crystal; space group; case; theory; remark; result
RuFeP4 (ruthenium iron phosphide); No. 10; (1 1 0) surface plane, 7.3 Å film; SevenNet-0 (machine-learned potential); -; E_surf 0.67 J m-2
Ir4Zn3Si (iridium zinc silicide); No. 139; -; r2SCAN meta-GGA; -; N(E) within ~0.4 eV of EF 0.270 states/eV per atom
CaPt4Au8; C2/m; neutral Au vacancy (next to 5 Au, 1 Ca and 4 Pt), 26-atom cell; r2SCAN meta-GGA; -; "average outward movement of the atoms coordinating the defect site -0.090 Å; maximum host-atom displacement 0.549 Å"
Ga3 In1 Se1 Te3; No. 156; substitutional germanium on the gallium site (GeGa) (site 1 of 3), 1 in 12; r2SCAN+D3(BJ); -; calculated gap between the highest occupied and lowest unoccupied levels 0.000 eV
Sb2 Se4 V1; No. 2; substitutional molybdenum on the vanadium site (Mo_V) (site 1 of 2), 1 in 4; PBEsol+DMFT; -; "largest local d moment surviving at long times in the paramagnet 3.014 Bohr magnetons; largest instantaneous d-electron local moment 3.145 Bohr magnetons"
MgInBr3 (magnesium indium bromide); No. 62; (0 0 1) surface plane, 22.7 Å film; r2SCAN meta-GGA; -; "average distance from each atom to its closest neighbor 2.739 Å; extent of the slab's atomic coordinates along the surface normal 21.99 Å; minimum nearest-neighbour distance 2.605 Å"
Ti2NbSi2 (titanium niobium silicide); No. 127; -; r2SCAN meta-GGA; -; "lattice constant a 6.700 Å; cell length c 3.422 Å; density 5.293 g/cm^3; average distance from each atom to its closest neighbor 2.506 Å; mean bond length at the Nb site for 4-fold coordination 2.646 Å"
Na2PbMnBr6 (sodium lead manganese bromide); No. 146; neutral sodium-site vacancy (VNa) (site 2 of 2), 30-atom cell, from the pure elements; MACE-MPA-0 (machine-learned potential); -; E_f 2.85 eV
TiPtGe2 (titanium platinum germanide); No. 26; (1 1 0) surface plane, 8.9 Å film; r2SCAN+rVV10; doubtful: it includes the strain energy of another functional's geometry; E_surf 1.27 J m-2
CdSn4Te5 (cadmium tin telluride); No. 139; (1 1 0) surface plane, 9.4 Å film; DFT (PBEsol); -; N(E) within ~0.2 eV of EF 0.080 states/eV per atom
HfZr2TiO8; C2/m; neutral Hf-on-Zr antisite, 36-atom cell, from the pure elements; HSE06 hybrid DFT; doubtful: two programs disagree under PBEsol; E_f -0.18 eV
NaAlF4; Cmcm; (110) surface, 10.6 Å film; HSEsol; -; VBM depth below vacuum 9.69 eV
tricopper silicide; No. 59; substitutional nickel on the copper site (NiCu) (site 1 of 2), 1 in 24; vdW-DF2; -; N(E) within ~0.4 eV of EF 0.274 states/eV per atom
HfZr4N; P-1; (110) surface, 11.1 Å film; HSE06 hybrid DFT; -; N(E) within ~0.2 eV of EF 0.620 states/eV per atom
GaAl7N7As; Pm; neutral Al interstitial, 32-atom cell, from the pure elements; PET-OMat-S (machine-learned potential); -; E_f 4.74 eV
ScPt2Si; Cmcm; (010) surface, 4.9 Å film; DFT (PBEsol); -; N(E) within ~0.2 eV of EF 0.537 states/eV per atom
dizirconium silicide; No. 140; substitutional cobalt on the zirconium site (CoZr), 1 in 16; DFT (PBEsol); -; ΔE_sub 2.20 eV
CdHg3ZnTe5; Cm; neutral Te vacancy (site 2 of 5), 30-atom cell; r2SCAN meta-GGA; -; "average outward movement of the atoms coordinating the defect site -0.168 Å; maximum host-atom displacement 2.391 Å"
beta-ditantalum nitride; -; substitutional scandium on the tantalum site (ScTa), 1 in 18; r2SCAN+rVV10; -; N(E) within ~0.4 eV of EF 0.285 states/eV per atom
Ba2GaSnAs (barium gallium tin arsenide); No. 11; (1 0 0) surface plane, 7.5 Å film; DFT-LDA; doubtful: it includes the strain energy of another functional's geometry; E_surf 0.40 J m-2
WRu2Zn; Fm-3m; neutral Zn vacancy, 32-atom cell; r2SCAN meta-GGA; -; "average outward movement of the atoms coordinating the defect site -0.051 Å; maximum host-atom displacement 0.051 Å"
MnAsSeS3; P-1; -; HSE06 hybrid DFT; -; calculated bandgap energy 0.00 eV
MgCuSb (magnesium copper antimonide); No. 186; (10-10) surface plane, 15.0 Å film; HSE06 hybrid DFT; -; calculated bandgap energy 0.00 eV
O14 P4 Sr1 V2; No. 2; substitutional chlorine on the oxygen site (Cl_O) (site 5 of 7), 1 in 28; HSE06 hybrid DFT; -; "calculated gap between the highest occupied and lowest unoccupied levels 1.400 eV; net μ_spin per cell 9 Bohr magnetons; maximum site-projected spin moment 2.357 Bohr magnetons"